hybrid DFT (HSE06) predicts that the (100) facet of SnPb2SSe2 in Imm2, No. 44 (8.4 Å thick) has a calculated smallest direct gap of 1.629 eV.
DFT (PBEsol) gives Sr4Te3 in R-3m, No. 166 an elastic constant C44 of 15.22 GPa, a Poisson's ratio (Hill average) of 0.275, a longitudinal speed of sound in a polycrystal of 3.253 km/s, a transverse speed of sound in a polycrystal of 1.812 km/s and an elastic Debye temperature of 176.4 K.
optB86b-vdW gives the (110) facet of ordered In0.5Al0.5As0.5Sb0.5 in Pmn2_1, No. 31 (15.0 Å thick) a calculated smallest direct gap of 0.835 eV.
DFT (r2SCAN) predicts that substitutional I on the Te site in ZrHfCTe in P6_3mc, No. 186 (sublattice concentration 1/8) (remark: doubtful) has a substitution energy of 0.99 eV.
DFT (r2SCAN) predicts that a neutral vanadium vacancy (next to 1 Co and 7 Mn) in CoMn3V2Si2 in R3m, No. 160 (calculated in a cell of 32 atoms) (remark: doubtful) has a density of states within about 0.4 eV of the Fermi level of 0.420 states/eV per atom, a spin polarisation near the Fermi level of -86.76 %, a net spin moment of the cell of 5 μB and a largest spin moment on one atom of 2.194 μB.
r2SCAN+rVV10 predicts that Br substituting for O (next to 1 Cr) in In2CrTeO8 in Cmmm (1 in 16) has a net spin moment of the cell of 5 μB and a largest spin moment on one atom of 2.326 μB.
DFT (PBEsol) gives a neutral C vacancy in CuCsC2 in P4_2/mmc, No. 131 (calculated in a cell of 32 atoms) a net spin moment of the cell of 2 μB.
r2SCAN+D3(BJ)-ATM predicts that LaAl3O6 in C2/c has an energy of formation of -3.38 eV/atom.